First-principles data

We ran DFT (r2SCAN) on tetragonal ZnPdY6 in I4/mmm, no. 139 and found that its magnetic moment is 0.00 μB/atom.
When monoclinic NiSbP in P2_1/c, no. 14 is calculated with DFT (r2SCAN), the formation energy is -0.25 eV/atom.